First-principles data

* IrO2 (P4_2/mnm), He_i diffusion: r2SCAN (remark: not checked against measurements) Em (3D diffusion, without ZPE) 1.60 eV, ZPE-corrected migration barrier for 3D diffusion 1.63 eV
* Co (Fm-3m), S_i diffusion, FM: PBEsol on rescaled RPBE geometries (remark: not checked against measurements) Em (3D diffusion, without ZPE) 1.41 eV, 3D diffusion barrier with RPBE zero-point correction 1.39 eV